Simulation summary

At the PBEsol level, monoclinic RaS2 (space group C2/c, monoclinic) (remark: doubtful) shows a me* of 0.44 m0.

At the HLE17 level, Fr2NiH3F (space group Fmm2) shows a me* of 2.41 m0.

According to vdW-DF-C09, Na4Li4HfSnO8 (space group P-1) has a me* of 0.44 m0.

At the r2SCAN level, triclinic Cs2Rb2Ag3AuS2Se2 (space group P1, triclinic) shows a me* of 0.47 m0.

According to SCAN, Rb3KNa2Li2Te4 (space group Fmm2) has a me* of 0.25 m0.

At the r2SCAN level, tetragonal K2MnI5 (space group I4mm, tetragonal) (remark: doubtful) shows a me* of 1.24 m0.

According to HSE06, orthorhombic ZnAs2 (zinc diarsenide) (space group Pna21, orthorhombic) has a me* of 0.43 m0. When ZnAs2 (monoclinic, P21/c) is measured, the electron mass is 0.35 m_e.

At the LDA level, tetragonal MgHgTe2 (space group I-42d, tetragonal) shows a me* of 0.06 m0.

According to HSE06, tetragonal FrCsKNbO4 (space group I-4, tetragonal) has a me* of 0.48 m0.

At the HSE06 level, monoclinic Pb4Sn2S2Te3Se (space group Cm, monoclinic) (remark: doubtful) shows a me* of 0.15 m0.

According to vdW-DF-cx, hexagonal Cs3AgO (space group P63/mmc, hexagonal) has a me* of 0.51 m0.

At the r²SCAN+D3(BJ) level, a sheet of Hf3Zr2S4Se6 (space group Cm) (2 layers) (remark: doubtful) shows a me* of 0.41 m0.

At the r2SCAN level, orthorhombic GaAlS3 (space group Cmc21, orthorhombic) shows a me* of 0.47 m0.

At the HSE06+D3 level, triclinic Al4Te4BrClI2 (space group P1, triclinic) shows a me* of 0.38 m0.

At the PBEsol level, tetragonal CsKMg2As2 (space group P4mm, tetragonal) shows a me* of 0.14 m0.

At the PBEsol level, triclinic Rb2Al2Se3S (space group P1, triclinic) shows a me* of 0.27 m0.

At the PBEsol level, monoclinic MgS (magnesium monosulfide) (space group Cm, monoclinic) shows a me* of 0.25 m0.

At the mTASK level, orthorhombic SrPb2Te2Se (space group Immm, orthorhombic) shows a me* of 0.23 m0.

At the PBEsol level, Zn3SiGe2P6 (space group C2) shows a me* of 0.18 m0.

According to LDA, RbAlSbH (space group R3m) has a me* of 0.15 m0.

According to r²SCAN+D3(BJ), monoclinic W3Se3S2Te (space group Cm, monoclinic) has a me* of 0.61 m0.

At the r2SCAN level, orthorhombic InGa3AlP5 (space group Imm2, orthorhombic) shows a me* of 0.32 m0.

According to PBEsol, orthorhombic NaSr2Pb2B3N6 (space group Fmmm, orthorhombic) has a me* of 0.49 m0.

According to r2SCAN, orthorhombic ZrSnS4 (space group Imma, orthorhombic) has a me* of 0.27 m0.

At the HSE06 level, monoclinic K3ScF6 (space group C2/m, monoclinic) shows a me* of 0.59 m0.

According to PBEsol, monoclinic RhNbO4 (space group P2/c, monoclinic) has a me* of 0.72 m0.

At the TASK level, HfSnS4 (space group P21/m) shows a me* of 0.96 m0.

According to r²SCAN+D3(BJ), monoclinic Pt4SeS7 (space group Pm, monoclinic) (remark: doubtful) has a me* of 0.49 m0.

According to r²SCAN+rVV10, monoclinic AuHgS (space group C2/m, monoclinic) has a me* of 0.23 m0.

At the rVV10 level, orthorhombic Sn2InSbSe5 (space group Cmc21, orthorhombic) shows a me* of 0.26 m0.

At the LDA level, rhombohedral InGa2AlO6 (space group R-3, rhombohedral) shows a me* of 0.26 m0.

At the r2SCAN level, NaAg5As2S8 (space group Pm) shows a me* of 0.21 m0.